Simulation summary

O interstitial defect in amorphous InGaZnO4 (at a site where it rests at charge 0 as a peroxide ion, with O bonded to In at 2.12 Å, In at 2.16 Å, and O bonded to In at 2.11 Å) was studied in DD-PBE0 (remark: a learned potential made the glass; not checked against measurements, and a related check on crystals missed; one site in one model), where its transition level ε(2-/0) measured down from the CBM equals 1.49 eV and its transition level ε(2-/0) measured from the VBM equals 2.02 eV.